## PtNiCu2Al6 [P3m1]
vdW-DF2 results
mean density of states in a window of roughly ±0.4 eV centred on E$_{F}$: 0.197 states/eV per atom

## Zn$_{2}$Co$_{4}$ZrHf$_{3}$ [C2]
WC results
mean density of states in a window of roughly ±0.4 eV centred on E$_{F}$: 0.857 states/eV per atom

## AlPd [P2$_{1}$3], $\mathrm{Cd_{Al}}$, on 1 of 16 sublattice sites
r²SCAN results
mean density of states in a window of roughly ±0.4 eV centred on E$_{F}$: 0.292 states/eV per atom

## ruthenium diboride (RuB$_{2}$) [Pmmn], $\mathrm{Sb_{Ru}}$, on 1 of 8 sublattice sites
BEEF-vdW results
mean density of states in a window of roughly ±0.4 eV centred on E$_{F}$: 0.325 states/eV per atom

## Nb3Te4 [P63/m], Se substituting for Te (6-fold site), 1 in 16
optB88-vdW results
mean density of states in a window of roughly ±0.4 eV centred on E$_{F}$: 0.453 states/eV per atom

## V3Mo4 [R-3]
GGA-PBEsol results
mean density of states in a window of roughly ±0.4 eV centred on E$_{F}$: 0.725 states/eV per atom

## cesium trichlorocobaltate(II) (CsCoCl$_{3}$) [P6$_{3}$/mmc], $\mathrm{Cu_{Co}}$, on 1 of 6 sublattice sites
GGA-PBEsol results
mean density of states in a window of roughly ±0.4 eV centred on E$_{F}$: 0.641 states/eV per atom
spin polarization around the Fermi energy: -76.39 %
total magnetic moment per cell: 16 Bohr magnetons
maximum site-projected spin moment: 2.474 Bohr magnetons

## Zn$_{8}$AuMg$_{3}$ [Cm], neutral $\mathrm{Zn_{Mg}}$ (next to 1 Au, 3 Mg and 12 Zn), 36 atoms per supercell
HSE results
mean density of states in a window of roughly ±0.4 eV centred on E$_{F}$: 0.201 states/eV per atom

## Sn$_{4}$In$_{3}$ [I4/mmm], $\mathrm{Ga_{In}}$ (next to 8 In and 4 Sn), on 1 of 15 sublattice sites
r²SCAN results
mean density of states in a window of roughly ±0.4 eV centred on E$_{F}$: 0.471 states/eV per atom

## BiY$_{2}$O$_{2}$ [I4/mmm], $\mathrm{Re_{Y}}$, on 1 of 10 sublattice sites
HSE results
mean density of states in a window of roughly ±0.4 eV centred on E$_{F}$: 0.130 states/eV per atom
spin polarization around the Fermi energy: -0.03 %
total magnetic moment per cell: 1.055 Bohr magnetons
maximum site-projected spin moment: 0.765 Bohr magnetons

## Cr$_{2}$NbHf$_{2}$N$_{5}$ [R3m], $\mathrm{B_{N}}$ (next to 3 Hf and 3 Nb), on 1 of 20 sublattice sites
r²SCAN results
mean density of states in a window of roughly ±0.4 eV centred on E$_{F}$: 0.280 states/eV per atom
spin polarization around the Fermi energy: 13.34 %
total magnetic moment per cell: 21.28 Bohr magnetons
maximum site-projected spin moment: 2.600 Bohr magnetons

## Al$_{2}$GaRu$_{3}$ [Cmmm], neutral $\mathrm{V_{Ga}}$, 24 atoms per supercell
vdW-DF-C09 results
mean density of states in a window of roughly ±0.4 eV centred on E$_{F}$: 0.937 states/eV per atom

## Mo$_{5}$W$_{2}$Nb [I4/mmm], neutral $\mathrm{V_{Nb}}$, 32 atoms per supercell
GGA-PBEsol results
mean density of states in a window of roughly ±0.4 eV centred on E$_{F}$: 0.606 states/eV per atom

## SrHf14Si9 [P1], far pair
DFT-LDA results
mean density of states in a window of roughly ±0.4 eV centred on E$_{F}$: 0.554 states/eV per atom

## Pt$_{2}$Rh$_{4}$Sc$_{2}$B [I4/mmm]
rev-vdW-DF2 results
mean density of states in a window of roughly ±0.4 eV centred on E$_{F}$: 0.625 states/eV per atom

## RhAg$_{2}$Br$_{6}$ [P$\bar{3}$1m], neutral $\mathrm{V_{Br}}$, 27 atoms per supercell
OFR2 results
mean density of states in a window of roughly ±0.4 eV centred on E$_{F}$: 0.716 states/eV per atom

## GaIn$_{3}$P$_{2}$Sb$_{2}$ [Pm], $\mathrm{Cd_{In}}$ (site 1 of 3), on 1 of 12 sublattice sites
GGA-PBEsol results
mean density of states in a window of roughly ±0.4 eV centred on E$_{F}$: 0.138 states/eV per atom

## Ti3Ir2NiInAl2 [Amm2], neutral Ti vacancy (site 2 of 2), 27-atom cell
HSE results
mean density of states in a window of roughly ±0.4 eV centred on E$_{F}$: 0.443 states/eV per atom

## ZnRhCa [C2/m], $\mathrm{Cd_{Zn}}$, on 1 of 12 sublattice sites
rev-vdW-DF2 results
mean density of states in a window of roughly ±0.4 eV centred on E$_{F}$: 0.607 states/eV per atom

## TiPd$_{3}$La$_{2}$Ge$_{4}$ [C222], $\mathrm{Pt_{Pd}}$ (5-fold site), on 1 of 9 sublattice sites
HSE results
mean density of states in a window of roughly ±0.4 eV centred on E$_{F}$: 0.356 states/eV per atom

## La2RuZn3 [R-3m], neutral Zn-on-La antisite, 24-atom cell
r²SCAN results
mean density of states in a window of roughly ±0.4 eV centred on E$_{F}$: 0.628 states/eV per atom

## orthorhombic platinum monosilicide, $\mathrm{Ag_{Pt}}$, on 1 of 16 sublattice sites
M11-L results
mean density of states in a window of roughly ±0.4 eV centred on E$_{F}$: 0.255 states/eV per atom

## GaNi$_{4}$Sc [Cmmm], neutral $\mathrm{Ga_{Sc}}$, 36 atoms per supercell
r²SCAN results
mean density of states in a window of roughly ±0.4 eV centred on E$_{F}$: 0.665 states/eV per atom

## Mg3Au2Zn4 [C2/m], Cd substituting for Zn (next to 2 Au, 6 Mg and 2 Zn), 1 in 16
GGA-PBEsol results
mean density of states in a window of roughly ±0.4 eV centred on E$_{F}$: 0.260 states/eV per atom

## W3P [C2], As substituting for P, 1 in 8
vdW-DF-C09 results
mean density of states in a window of roughly ±0.4 eV centred on E$_{F}$: 0.605 states/eV per atom

## MoV$_{2}$B$_{4}$ [Immm], $\mathrm{Ga_{B}}$ (9-fold site), on 1 of 20 sublattice sites
HSE results
mean density of states in a window of roughly ±0.4 eV centred on E$_{F}$: 0.313 states/eV per atom

## SnMo$_{3}$S$_{6}$Se$_{2}$ [P3m1], $\mathrm{Al_{Sn}}$, on 1 of 4 sublattice sites
r2SCAN+rVV10 results
mean density of states in a window of roughly ±0.4 eV centred on E$_{F}$: 0.097 states/eV per atom

## Nb$_{3}$S$_{4}$ [P6$_{3}$/m], niobium-site vanadium, on 1 of 12 sublattice sites
r2SCAN+SOC results
mean density of states in a window of roughly ±0.4 eV centred on E$_{F}$: 0.424 states/eV per atom

## Zr$_{6}$HfMg [P4/mmm]
GGA-PBEsol results
mean density of states in a window of roughly ±0.4 eV centred on E$_{F}$: 1.188 states/eV per atom

## In$_{3}$La$_{9}$N$_{2}$ [P$\bar{3}$m1], $\mathrm{S_{N}}$, on 1 of 4 sublattice sites
MS-B86bl results
mean density of states in a window of roughly ±0.4 eV centred on E$_{F}$: 0.867 states/eV per atom

## Cr$_{2}$NbBa$_{3}$O$_{9}$ [P$\bar{3}$m1], neutral $\mathrm{V_{Ba}}$ (site 2 of 2), 30 atoms per supercell
r²SCAN results
remark: doubtful
mean density of states in a window of roughly ±0.4 eV centred on E$_{F}$: 0.325 states/eV per atom
spin polarization around the Fermi energy: -25.05 %

## Zr6N2O [Pnnm], neutral B interstitial, 36-atom cell
HSE results
mean density of states in a window of roughly ±0.4 eV centred on E$_{F}$: 0.447 states/eV per atom